Computed values

Calculations on ordered Mg0.5Cd0.5Zn2P2 (space group No. 12) with DFT (r2SCAN) yield a theoretical energy gap of 0.24 eV.
With GW (G0W0@HSE06), we obtain for H2TeNF5 (space group No. 4) a theoretical energy gap of 7.10 eV.